DFT results

r2SCAN meta-GGA run on IrCa2BaO5 (Immm) finished: elastic stiffness C11 = 344 GPa, elastic stiffness C12 = 51.3 GPa, elastic stiffness C13 = 86.1 GPa, elastic stiffness C22 = 240 GPa, elastic stiffness C23 = 74.7 GPa, elastic stiffness C33 = 241 GPa
r²SCAN with HSE06 band edges run on m-lanthanum niobate, niobium-on-lanthanum antisite defect (Nb_La) finished: transition level ε(+/2+) measured from the VBM = 3.40 eV, transition level ε(+/2+) measured down from the CBM = 1.97 eV, transition level ε(0/+) measured from the VBM = 3.95 eV, transition level ε(0/+) measured down from the CBM = 1.42 eV, transition level ε(-/0) measured from the VBM = 4.56 eV, transition level ε(-/0) measured down from the CBM = 0.81 eV
r2SCAN meta-GGA run on amorphous Ti0.8Nd0.2O1.9/gallium phosphide stack (remark: a learned potential made the glass; this method failed its lab check) finished: ρ (insulator) = 4.117 g cm⁻³, electronic dielectric constant of the gate insulator = 4.472
r2SCAN meta-GGA run on Au2PtRhBa6 (R3) finished: platinum electric field gradient (V_zz) = -1.02 ×10²¹ V/m², η_Q(Pt) = 0.00